tetragonal Cs2K2OAt2 (I4/mmm, #139) / PBEsol (remark: doubtful) / one-third of the trace of the high-frequency dielectric tensor: 3.428 / long-wavelength refractive index n_∞ averaged over polarisation directions: 1.851